Simulation summary

MACE-MPA-0 (machine-learned potential) predicts that Mn3 O8 Ru1 [Pm] (+1.6% uniaxial strain along [100], other dimensions held) (remark: not the ground state) has an E_strain of 0.843 meV per atom and a stress along the uniaxial loading direction (positive for tension) of 1.465 GPa.
Tersoff (force field) predicts that wurtzite SiGe [P63mc] (+0.8% biaxial strain in the (10-10) plane) has an E_strain of 1.570 meV per atom and an average in-plane stress (σxx + σyy)/2 (tensile > 0) of 1.462 GPa.
GGA-PBEsol gives Al1 As4 Ga3 [R3m] (+4.5% uniaxial strain along [1-100]) an E_strain of 15.09 meV per atom and a stress along the uniaxial loading direction (positive for tension) of 4.782 GPa.
r²SCAN gives Al7 As2 P3 Sb2 [R3m] (-4.5% biaxial strain in the (0001) plane) an E_strain of 52.50 meV per atom and an average in-plane stress (σxx + σyy)/2 (tensile > 0) of -8.040 GPa.
LDA predicts that Cs2 O6 S1 Se1 Zn1 [R-3m] (-0.5% biaxial strain in the (0001) plane) has an E_strain of 0.413 meV per atom and an average in-plane stress (σxx + σyy)/2 (tensile > 0) of -0.861 GPa.
GGA-PBEsol gives Al1 In1 N2 [P3m1] (+3% uniaxial strain along [0001]) an E_strain of 9.218 meV per atom and a stress along the uniaxial loading direction (positive for tension) of 7.996 GPa.
PBEsol+D3 predicts that MgZnO2 [P3m1] (+2% biaxial strain in the (0001) plane) (remark: doubtful: it relaxed to a cell whose proportions differ from the given one's by over 8%) has an E_strain of -7.703 meV per atom and an average in-plane stress (σxx + σyy)/2 (tensile > 0) of -12.57 GPa.
PET-OMat-S (machine-learned potential) predicts that CoPd [C2/m] (-0.5% biaxial strain in the (100) plane) has an E_strain of 0.538 meV per atom and an average in-plane stress (σxx + σyy)/2 (tensile > 0) of -1.246 GPa.